[HSE06 hybrid DFT] wurtzite zinc(II) oxide (space group P6_3mc), Li_i–N_O center (remark: N_O–Li_i(+4) may not be converged): (+/4+) level relative to the valence band maximum = 0.07 eV, (+/4+) level's depth below the conduction band minimum = 2.46 eV
[r²SCAN+rVV10 with HSE06 band edges] ZnMoTeO6 (space group P21212), Mo on Te's site (remark: further charges may be stable): (+/2+) level relative to the valence band maximum = 2.10 eV, (+/2+) level's depth below the conduction band minimum = 2.03 eV, (0/+) level relative to the valence band maximum = 2.60 eV, (0/+) level's depth below the conduction band minimum = 1.53 eV, (-/0) level relative to the valence band maximum = 3.17 eV, (-/0) level's depth below the conduction band minimum = 0.96 eV